## Zr atom at an interstitial site inside a suspended 1T-ZrSe<sub>2</sub> monolayer
rev-vdW-DF2 results
remark: depends on the cell's size; the same atoms are lower as another defect; not checked against measurements
E<sub>f</sub> (q = 0) vs. hcp Zr: 0.55 eV
formation energy of the neutral defect under Zr-rich conditions: 0.55 eV
formation energy of the neutral defect under Se-rich conditions: 4.45 eV

## methyl-terminated amorphous SiO<sub>2</sub> with residual OH (2.8 Si-CH<sub>3</sub> and 1.4 OH per nm²), a model of SiOCH, reaction O-H* + MoOF4 → O-MoOF3* + HF, 1.45 nm² slab cell, gas phase at 10 Pa
transition-state theory on optB88-vdW//r2SCAN+rVV10 results
remark: r2SCAN+rVV10 missed its lab check on sticking probabilities; one patch of a glass that a learned potential made; the slab may have a lower form
k<sub>B</sub> T² d ln k/dT for the reaction from the adsorbed state at 250 °C: 0.71 eV
log10 of the first-order rate constant for reaction of the adsorbed species, in s⁻¹, at 250 °C: 5.6
log10(k<sub>rev</sub>/s⁻¹) at 250 °C: 8.4
log10 of the fraction of impinging molecules that react at 250 °C: -4.1